Computed values

We ran LAK on r2SCAN geometries on a Zn atom (bonded to 4 O; 3.09 Å from the defect) at an O vacancy holding one H (charge +1; as H on metal; the missing O was bonded to 1 In and 2 Zn; nearest metals Zn at 1.5 Å, Zn at 1.6 Å, In at 2.5 Å, Ga at 2.9 Å and Zn at 3.4 Å) in low-density amorphous InGaZnO4 (5.53 g/cm³) (remark: such values missed their lab check; a learned potential made the glass; the sign means little, as η is near 1) and found that its ⁶⁷Zn quadrupole coupling constant (C_Q) is -12.4 MHz.